First-principles data

## Pt$_{7}$Co$_{6}$Fe in C2/m
DFT-PBEsol results
D(E) averaged from about 0.4 eV below to about 0.4 eV above E$_{F}$: 1.131 states/eV per atom
spin polarization ratio near the Fermi energy: -51.89 %
largest local magnetic moment (spin contribution): 2.914 μ_B

## InCuAg$_{2}$S$_{4}$ in I$\bar{4}$2m, (001) plane strained biaxially by -0.8%
DFT-PBEsol results
mean atomic volume: 21.2 A^3/atom